DFT results

WC predicts that the (111) fcc gold surface (7.1 Å thick) has a surface energy of 0.97 J/m2. Experimentally, Au (Fm-3m) has a mean surface energy of 1.41 J/m² (at melting point, in vacuum, zero creep).